PtCu8 in P-1
functional: r²SCAN
volume: 11.9 Å³ per atom

TiTaVO6 in P42nm, face: (1 0 0)
functional: r2SCAN+U
overpotential of oxygen evolution: 0.84 V
free energy of the step from OH to O: 1.19 eV
free energy of adsorbed OH: 0.05 eV

Cu7InAl6O14 in R-3, gap: HSE06
functional: the Bethe-Salpeter equation (on r2SCAN's bands)
binding energy of the lowest singlet exciton by the Bethe-Salpeter equation: 0.278 eV

Ag2 Ba1 Ge1 S4 in I$\bar{4}$2m
functional: HSE06 with spin-orbit coupling where it matters, at 300 K
density-of-states mass of the holes in HSE06: 0.56 mₑ

La5YTi6Sb6O36 in C2
functional: HSE06
magnetic moment: 0.00 μB per atom

Ir4 Nb1 Zn3 in C2/m
functional: PBEsol
shear modulus: 114 GPa
Young's modulus: 291 GPa

ordered BeSn$_{0.5}$Si$_{0.5}$As$_{2}$ in Pc
functional: r2SCAN+rVV10
formation energy: -0.26 eV per atom

B4 K1 O10 Tl3 Zn2 in P1
functional: r²SCAN
density: 5.07 g/cm³
energy above competing phases: 42 meV/atom
cohesive energy: 5.13 eV/atom

Zn11SnTe8Se4 in P1
functional: r2SCAN+rVV10
volume: 26.8 Å³ per atom

C1 Hg1 Ti2(0001) surface in P$\bar{3}$m1
functional: r²SCAN
remark: on (0001), next to Hg
barrier to splitting gaseous H2O in r2SCAN: 1.26 eV
barrier to splitting adsorbed H2O in r2SCAN: 1.51 eV
transition-state energy for splitting H2O in r2SCAN: 1.26 eV
energy of H2O's fragments side by side in r2SCAN: 0.49 eV

HP3-SiS$_{2}$
functional: HSE06
theoretical band gap: 4.20 eV

Ge1 Mg2 Se4 in I$\bar{4}$
functional: r2SCAN+rVV10
formation energy: -0.92 eV per atom